Crystal  System  Functional  Remark  Distance from Mg to its nearest atom [Å]
an extra Mg atom in amorphous SiOₓ with x = 1.75  charge +2, mean over cells' lowest sites  r²SCAN  this method missed its lab check; the glass is a bond-switching model  2.02
interstitial Mg in amorphous CaMgSi₂O₆  charge state 0, averaged over the lowest-energy site in each cell  r²SCAN  this method missed its lab check; a learned potential made the glass  2.00